Simulation summary

Q: What does DFT (r2SCAN) give for RbKBiF<sub>6</sub> (No. 163)?
A: The average electron effective mass is 14.00 m_e.

Q: What does DFT (r2SCAN) give for the 193Ir Mössbauer resonance in Y<sub>8</sub>IrPd<sub>2</sub> (No. 12)?
A: The quadrupole splitting ΔE<sub>Q</sub> of Ir is -1.48 mm/s, the principal EFG component V<sub>zz</sub> at the Ir site is -9.46 ×10²¹ V/m² and the electric field gradient asymmetry η at the iridium nucleus is 0.29.

Q: What does r2SCAN+rVV10 with HSE06 band edges give for a film of TaN(10-10) [P-62m] on InSe(0001) [P6<sub>3</sub>/mmc] (remark: this method failed a lab check: a barrier's change between two metals on one substrate)?
A: The n-type Schottky barrier height is 0.19 eV and the p-type Schottky barrier height is 0.93 eV.

Q: What does DFT (r2SCAN) give for the ErBi/GaN(0001) metal-semiconductor junction?
A: The γ<sub>int</sub> is 0.43 J/m².

Q: What does r2SCAN with HSE06 band edges give for Ti on Y's site in YF3 (P63/m) (remark: further charges may be stable)?
A: The E(-1/-3) - E<sub>VBM</sub> is 10.03 eV and the E<sub>CBM</sub> - E(-1/-3) is 0.40 eV.

Task: estimate the DFT (r2SCAN) result for Li<sub>2</sub>TiOsO<sub>6</sub> (No. 146).
Answer: absolute value of eQV_zz/h at the osmium nucleus 197 MHz and highest pure quadrupole resonance frequency of osmium 99.9 MHz

Q: What does r2SCAN with HSE06 band edges give for a Ba-on-Sn antisite defect in Ba<sub>3</sub>Sn<sub>2</sub>O<sub>7</sub> (No. 139) (in the growth that favours it most) (remark: further charges may be stable)?
A: The formation energy (E<sub>F</sub> = E<sub>g</sub>/2) is 4.68 eV.

Task: estimate the r2SCAN+rVV10 result for Rb<sub>2</sub>O(100) [Fm-3m] on a SiC(100) [F-43m] substrate.
Answer: shortest interatomic distance across the interface 2.95 Å

Q: What does HSE06+SOC give for p-type conduction in BaAg<sub>2</sub>O<sub>4</sub> (No. 88) (remark: The holes are so heavy that they may hop rather than move in bands, which the calculation assumes)?
A: The absolute Seebeck coefficient S(T = 600 K) at doping level N = 1e+18 cm⁻³ is 861 μV K⁻¹, the absolute Seebeck coefficient S(T = 600 K) at doping level N = 1e+19 cm⁻³ is 662 μV K⁻¹, the absolute Seebeck coefficient S(T = 600 K) at doping level N = 1e+20 cm⁻³ is 464 μV K⁻¹ and the absolute Seebeck coefficient S(T = 600 K) at doping level N = 1e+21 cm⁻³ is 266 μV K⁻¹.

Q: What does DFT (r2SCAN) give for Sr<sub>3</sub>YIrO<sub>6</sub> (No. 167)?
A: The principal EFG component V<sub>zz</sub> at the Ir site is 5.46 ×10²¹ V/m², the electric field gradient asymmetry η at the iridium nucleus is 0.00, the absolute value of eQV_zz/h at the iridium nucleus is 108 MHz and the highest pure quadrupole resonance frequency of iridium is 53.9 MHz.

Task: estimate the DFT (r2SCAN) result for the 193Ir Mössbauer resonance in Ba<sub>3</sub>SrIr<sub>2</sub>O<sub>9</sub> (No. 164).
Answer: quadrupole splitting ΔE<sub>Q</sub> of Ir -0.59 mm/s, principal EFG component V<sub>zz</sub> at the Ir site -3.79 ×10²¹ V/m² and electric field gradient asymmetry η at the iridium nucleus 0.00

Task: estimate the r2SCAN+rVV10 result for LaCeAg<sub>2</sub>Sb<sub>4</sub> (No. 99).
Answer: principal EFG component V<sub>zz</sub> at the La site 3.57 ×10²¹ V/m², electric field gradient asymmetry η at the lanthanum nucleus 0.00, absolute value of eQV_zz/h at the lanthanum nucleus 17.8 MHz, highest pure quadrupole resonance frequency of lanthanum 3.81 MHz, principal EFG component V<sub>zz</sub> at the Ag site 0.78 ×10²¹ V/m² and electric field gradient asymmetry η at the silver nucleus 0.97

Task: estimate the DFT (r2SCAN) result for Mg<sub>2</sub>Rh<sub>2</sub>IrZn<sub>5</sub> (No. 127).
Answer: principal EFG component V<sub>zz</sub> at the Ir site 4.02 ×10²¹ V/m², electric field gradient asymmetry η at the iridium nucleus 0.00, absolute value of eQV_zz/h at the iridium nucleus 79.2 MHz and highest pure quadrupole resonance frequency of iridium 39.6 MHz

Q: What does DFT (r2SCAN) give for GdMoO<sub>4</sub>Cl (No. 12)?
A: The root-mean-square displacement of oxygen atoms along a at 298 K is 0.117 Å, the √⟨u_b²⟩ of O at 298 K is 0.137 Å, the rms vibrational amplitude of oxygen in the c direction at 298 K is 0.119 Å, the root-mean-square displacement of chlorine atoms along a at 298 K is 0.098 Å, the √⟨u_b²⟩ of Cl at 298 K is 0.199 Å and the rms vibrational amplitude of chlorine in the c direction at 298 K is 0.102 Å.

Q: What does HSE06+SOC give for MnAlSi (Pnma)?
A: The 900 K thermoelectric power (TEP) without doping is -416 μV K⁻¹.

Q: What does r2SCAN with HSE06 band edges give for substitutional Ta on the W site in Ba<sub>3</sub>W<sub>2</sub>O<sub>9</sub> (No. 167) (in the growth that favours it most)?
A: The formation energy (E<sub>F</sub> = E<sub>g</sub>/2) is 0.40 eV.